Calculated properties

DFT (PBEsol) gives Nb3WCN3 [P3m1] (remark: without LO-TO splitting) a top zone-centre optical mode of 711 cm-1.
DFT (PBEsol) gives Pb5SnTe6 [C2/m, #12] (remark: without LO-TO splitting) a top zone-centre optical mode of 107 cm-1.
MACE-MPA-0 (machine-learned potential) predicts that AcZnAsO [P4/nmm] (remark: without LO-TO splitting) has a top zone-centre optical mode of 417 cm-1.
DFT (PBEsol) predicts that Li2BaGeO4 [I-42m, #121] (remark: without LO-TO splitting) has a top zone-centre optical mode of 696 cm-1.
PET-OMat-S (machine-learned potential) gives FeCo2Pt [P4mm, #99] (remark: without LO-TO splitting) a top zone-centre optical mode of 247 cm-1.
MACE-MPA-0 (machine-learned potential) gives Cu2ZrSTe2 [C2/m, #12] (remark: without LO-TO splitting) a top zone-centre optical mode of 253 cm-1.
SevenNet-0 (machine-learned potential) gives KICl2 [P63/mmc] (remark: doubtful: it relaxed to a cell whose proportions differ from the given one's by over 8%; without LO-TO splitting) a top zone-centre optical mode of 281 cm-1.
DFT (PBEsol) gives Cd3HgS2Te2 [P3m1, #156] (remark: without LO-TO splitting) a top zone-centre optical mode of 273 cm-1.
DFT (PBEsol) predicts that Nb2RhCo2 [P4/mbm, #127] (remark: without LO-TO splitting) has a top zone-centre optical mode of 325 cm-1.
DFT (PBEsol) predicts that GaAl3BAs5 [Imm2] (remark: without LO-TO splitting) has a top zone-centre optical mode of 564 cm-1.
DFT (PBEsol) gives Hf6FeNi [I4/mmm] (remark: without LO-TO splitting) a top zone-centre optical mode of 158 cm-1.
MACE-MPA-0 (machine-learned potential) gives La6Ru2Zn [C2/m, #12] (remark: without LO-TO splitting) a top zone-centre optical mode of 145 cm-1.
DFT (PBEsol) gives SrPb2F6 [Immm, #71] (remark: without LO-TO splitting) a top zone-centre optical mode of 320 cm-1.
DFT (PBEsol) gives Sc3PtNi2 [P4/mmm, #123] (remark: without LO-TO splitting) a top zone-centre optical mode of 266 cm-1.
DFT (PBEsol) predicts that Mg4PdBi [C2/c, #15] (remark: without LO-TO splitting) has a top zone-centre optical mode of 291 cm-1.
MACE-MPA-0 (machine-learned potential) gives RbNaTlBi [R3m, #160] (remark: without LO-TO splitting) a top zone-centre optical mode of 164 cm-1.
DFT (PBEsol) gives WPt2Ni [I4/mmm, #139] (remark: without LO-TO splitting) a top zone-centre optical mode of 212 cm-1.
DFT (PBEsol) predicts that TiNb2Mo3 [Amm2] (remark: without LO-TO splitting) has a top zone-centre optical mode of 285 cm-1.
DFT (PBEsol) gives RbAgS3 [C2/c] (remark: without LO-TO splitting) a top zone-centre optical mode of 407 cm-1.
DFT (PBEsol) gives FrAsH [C2/m] (remark: without LO-TO splitting) a top zone-centre optical mode of 1940 cm-1.
DFT (PBEsol) gives MgZn2F6 [P-31m] (remark: without LO-TO splitting) a top zone-centre optical mode of 466 cm-1.
PET-OMat-S (machine-learned potential) predicts that Rh2Pt5 [C2/m, #12] (remark: without LO-TO splitting) has a top zone-centre optical mode of 190 cm-1.
DFT (PBEsol) predicts that Fe5CoPt4 [Pmmm, #47] (remark: without LO-TO splitting) has a top zone-centre optical mode of 254 cm-1.
PET-OMAD-S (machine-learned potential) gives SrAuCuSi2 [I-4m2, #119] (remark: without LO-TO splitting) a top zone-centre optical mode of 371 cm-1.
DFT (PBEsol) predicts that Hf5Mn4Fe [P4/mmm] (remark: without LO-TO splitting) has a top zone-centre optical mode of 229 cm-1.
PET-OMAD-S (machine-learned potential) predicts that LiZrRhSn [F-43m] (remark: without LO-TO splitting) has a top zone-centre optical mode of 382 cm-1.
PET-OMat-S+D3(BJ) (machine-learned potential) predicts that K5HBr4 [I4/mmm, #139] (remark: without LO-TO splitting) has a top zone-centre optical mode of 589 cm-1.
SevenNet-l3i5 (machine-learned potential) gives Hf2Zr3N4 [P-3m1] (remark: without LO-TO splitting) a top zone-centre optical mode of 528 cm-1.
PET-OMAD-S (machine-learned potential) predicts that Y3GeTe2 [P-3m1, #164] (remark: without LO-TO splitting) has a top zone-centre optical mode of 192 cm-1.
DFT (PBEsol) gives SrPt2Si [P6222] (remark: without LO-TO splitting) a top zone-centre optical mode of 470 cm-1.
BEEF-vdW gives CoAl3 [P6_3/mmc, #194] (remark: without LO-TO splitting) a top zone-centre optical mode of 392 cm-1.
DFT (LDA) gives SrW2O6 [C2/m, #12] (remark: without LO-TO splitting) a top zone-centre optical mode of 784 cm-1.